| crystal | symmetry | functional | calculated VBM–CBM gap [eV] |
|---|---|---|---|
| Sr2EuBiO6 | #14 | HSE | 3.37 |
| SrZrN2 | #166 | HSE | 1.16 |
| B33 ZrCu | - | r²SCAN | 0.00 |
| PtSn2O6 | #136 | HSE | 3.10 |